Q: What does r²SCAN+rVV10 give for one H2 molecule on free-standing graphene with a divacancy whose 4 rim atoms are replaced by O (remark: r2SCAN+rVV10 missed its lab check on the few such cases measured)?
A: The saddle-point energy for passage through the sheet, referenced to the gas phase is 2.14 eV, the E_ad at the equilibrium physisorption distance (negative means bound) is -0.066 eV and the activation barrier E_a for the physisorbed species to penetrate the sheet is 2.20 eV.

Task: estimate the rev-vdW-DF2 on r²SCAN+rVV10 geometries result for one CO2 molecule on free-standing monolayer h-BN with a triangular nine-atom hole (six B and three N) whose 9 rim atoms each carry one H (remark: r2SCAN+rVV10 missed its lab check on the few such cases measured; partly strain, at r2SCAN+rVV10's lattice constant; only a gas that has settled in a well meets a barrier).
Answer: saddle-point energy for passage through the sheet, referenced to the gas phase -0.053 eV